Simulation summary

## ScZnInO₄ in Imma, #74, neutral oxygen-site vacancy (next to 2 In, 1 Sc and 1 Zn), 28-atom cell, chemical potentials of the pure elements
DFT-PBE results
energy of formation: 4.10 eV

## PtTe in R3̄m, #166, neutral tellurium-site vacancy, 28-atom supercell, Te-rich conditions
PET-OMat-S (machine-learned potential) results
energy of formation: 1.96 eV

## Na2O in Fm-3m, neutral Cu interstitial, 48-atom cell, O-rich
DFT-r2SCAN results
energy of formation: 3.63 eV

## ordered Na₀.₅Li₀.₅Ta₀.₅Nb₀.₅O₃ in R3, #146, neutral oxygen self-interstitial, 40-atom cell, chemical potentials of the pure elements
DFT-PBE results
energy of formation: 1.44 eV

## cubic BAs in F-43m, neutral As interstitial, 32-atom cell, As-rich
MACE-MPA-0 (machine-learned potential) results
remark: doubtful
energy of formation: 5.80 eV

## TaSn₂S₃Se₃, neutral selenium-site vacancy (site 1 of 3) in a sheet, 27-atom cell, chemical potentials of the pure elements
DFT-PBE results
energy of formation: 1.15 eV

## AlGaNP in R3m, #160, neutral aluminum on the phosphorus site, 28-atom cell, chemical potentials of the pure elements
AM05 results
remark: doubtful: it includes the strain energy of another functional's geometry
energy of formation: 1.87 eV

## ordered Ge₀.₂₅Si₀.₇₅ in P3m1, #156, neutral germanium-site vacancy (site 1 of 3), 48-atom supercell, Si-rich conditions
SevenNet-l3i5 (machine-learned potential) results
energy of formation: 2.46 eV

## ordered SnS₁.₅Se₀.₅ in Ima2, #46, neutral sulfur-site vacancy (site 2 of 2), 24-atom cell, chemical potentials of the pure elements
DFT-PBEsol results
remark: doubtful: it includes the strain energy of another functional's geometry
energy of formation: 1.47 eV

## beta-diniobium nitride, neutral nitrogen-site vacancy (site 1 of 2), 27-atom supercell, Nb-rich conditions
DFT-PBEsol results
energy of formation: 0.52 eV

## In3GaP2As2 in Amm2, neutral As-on-In antisite (site 1 of 2), 32-atom cell, from the pure elements
DFT-PBEsol results
energy of formation: 1.59 eV

## Pt₃PdSi₄ in Pm, #6, neutral hydrogen in an interstitial position, 32-atom cell, chemical potentials of the pure elements
PET-MAD-S 1.6 (machine-learned potential) results
energy of formation: 1.49 eV